Calculated properties

compound, system, method, remark, activation barrier from the adsorbed reactant [eV]
the reaction RuF5* → RuF4* + F* on Ru(0001) precovered with 11.8 F per nm², 1.02 nm² cell, optB88-vdW//rev-vdW-DF2, "the same calculation in rev-vdW-DF2 missed its lab check on clean surfaces' barriers; an adsorbed state may be short-lived; the barrier may be too high, as the path starts above the reactants' lowest state", 0.84